Simulation summary

| formula | system | method | remark | d_min(H–Mo), adsorbate H to surface Mo [Å] |
|---|---|---|---|---|
| H adatom on Mo(110) precovered with 8.9 Cl atoms per nm² | 1.12 nm² cell | rev-vdW-DF2 | the layer rearranges into a higher form than its reference, and a lower one may exist | 1.88 |